Formula	Symmetry	System	Functional	Remark	Result	lab value
tetragonal CuBiOTe	P4/nmm, No. 129	-	GGA-PBE	-	a 4.054 Å; unit-cell parameter c 9.719 Å; mass density 8.654 g/cm³; mean nearest-neighbour distance 2.519 Å; shortest nearest-neighbor distance 2.370 Å	a = 4.038, c = 9.518 Å (tetragonal layered, XRD refinement)
TlBi	F-43m	(110) surface, 14.5 Å film	r2SCAN meta-GGA	-	calculated band gap 0.00 eV	-
beta-Ge3N4(0001) surface	P63/m, No. 176	film 7.7 angstroms in thickness	HSE06@PBE	-	electron affinity 4.87 eV	-
Cd2SnGeO6	R3	neutral Ge vacancy, 40-atom cell	r2SCAN meta-GGA	-	cell spin magnetic moment 4 μ_B; largest local magnetic moment (spin contribution) 0.505 μ_B	-
tetragonal CsAs4F13	I-4, No. 82	oxygen atom occupying a fluorine lattice site (site 2 of 4), 1 in every 26 substituted	r2SCAN meta-GGA	-	cell spin magnetic moment 1 μ_B; largest local magnetic moment (spin contribution) 0.156 μ_B	-
face-centered cubic Au	-	-	WC	-	density of states N(E) averaged over approximately E_F ± 0.2 eV 0.288 states/eV per atom; mean Fermi velocity ⟨v_F⟩ 13.22 10⁵ m/s	-
MgZn5O6	P3m1	F substituting for O (site 2 of 6), 1 in 18	GGA-PBE	-	substitutional energy -0.03 eV	-
Pb2SSe	P4/mmm	-	GGA-PBEsol	-	calculated E_LUMO − E_HOMO 0.068 eV	-
GeTiO3	-	two-dimensional (2D) nanosheet	DFT-LDA	-	ionization potential (IP) 5.77 eV	-
L12 PdAu3	Pm-3m, No. 221	-	r2SCAN meta-GGA	-	ΔE_mix vs. Fm-3m Au and Fm-3m Pd -87.27 meV/atom	-
trigonal Be3Zn3Se3Te2S	P31m, No. 157	-	GGA-PBEsol	-	electron band mass 0.45 m₀	-
tetragonal Ca2CuO2Br2	I4/mmm, No. 139	two-dimensional (2D) nanosheet, number of layers: 1	r2SCAN+D3(BJ)	-	cleavage energy E_cl 0.32 J/m^2	-
orthorhombic HfVSi4(010) surface	Amm2, No. 38	film 7.1 angstroms in thickness	DFT-LDA	doubtful: it includes the strain energy of another functional's geometry	surface energy 1.97 J/m^2	-
Mo2WSeS5	-	two-dimensional (2D) nanosheet	HSE06 hybrid DFT	doubtful	ionization potential (IP) 5.97 eV	-
monoclinic SnSi2Ge3	Cm, No. 8	-	GGA-PBE	-	calculated smallest valence-to-conduction band gap at the same k-point 0.605 eV	-
tetragonal Ca4AsSbO	I4mm, No. 107	-	GGA-PBE	-	electron band mass 0.24 m₀	-
Fe4Ni	-	(001) film, about 7 Å thick, with W for the outermost Fe	GGA-PBEsol	-	density of states N(E) averaged over approximately E_F ± 0.2 eV 1.506 states/eV per atom; spin polarisation near the Fermi level -41.43 %; largest local magnetic moment (spin contribution) 1.855 μ_B	-
orthorhombic CoAg2Cu	Ama2, No. 40	-	SevenNet-l3i5 (machine-learned potential)	without LO-TO splitting	top zone-centre optical mode 213 cm⁻¹	-
trigonal La3Sc2GaTe9	P31m, No. 157	-	r2SCAN meta-GGA	doubtful: it includes the strain energy of another functional's geometry	heat of formation -1.29 eV/atom	-
Cd2SnO4	-	thin film exposing the (010) face, ≈10 Å thick, Cd → Zn substitution at the outermost Cd sites	HSE06@PBE	-	electron affinity 5.57 eV	-
CoNi2Cu3	Pmmm	(110) surface, 6.2 Å film	GGA-PBEsol	-	work function 4.99 eV	-
cubic ordered Mg0.75Zn0.25S	P-43m, No. 215	-	GGA-PBEsol	-	ΔE_mix vs. F-43m ZnS and F-43m MgS 11.46 meV/atom	-
tetragonal Na2TaNbO6	P4/mmm, No. 123	-	revPBE	-	average volume per atom 12.8 Å3/atom	-
trigonal Ga2AlN2P	P3m1, No. 156	zinc atom occupying an aluminum lattice site (3-fold site), 1 in every 6 substituted	GGA-PBEsol	-	a 3.341 Å; unit-cell parameter c 16.93 Å; doped-site bond distance d_avg, averaged over the 3 nearest neighbours 2.130 Å; ΔV/V (per-atom volumes) -0.162 %	-
HfZrO4	Pmmn	(010) surface, 8.9 Å film	GGA-PBE	doubtful: it includes the strain energy of another functional's geometry	surface energy 1.37 J/m^2	-
chalcopyrite AgGaSe2	I-42d	(110) surface, 6.3 Å film	DFT-LDA	-	ionization potential (IP) 5.81 eV	-
hexagonal CaNi2Si	P63/mmc, No. 194	zinc atom occupying a nickel lattice site, 1 in every 16 substituted	GGA-PBEsol	-	density of states N(E) averaged over approximately E_F ± 0.4 eV 0.532 states/eV per atom	-
α-cristobalite SiO2	P41212	(100) surface, 5.0 Å film	revTPSS	-	electron affinity 2.56 eV	SiO2 (amorphous): electron affinity = 0.9 eV (298 K)
BaCa2F6	Immm	(010) surface, 8.7 Å film	GGA-PBE	-	mean nearest-neighbour distance 2.419 Å; height difference between the highest and lowest nuclei in the film 7.984 Å; shortest nearest-neighbor distance 2.283 Å	-
ZrHfN2	P4/mmm	(110) surface, 11.3 Å film	r2SCAN meta-GGA	-	work function 2.19 eV	-
orthorhombic TiGeSi	F222, No. 22	-	r2SCAN+SOC	-	density of states N(E) averaged over approximately E_F ± 0.4 eV 0.343 states/eV per atom	-
InGa2Al2AsP4	Cm	-	MACE-MPA-0 (machine-learned potential)	-	average volume per atom 22.4 Å3/atom	-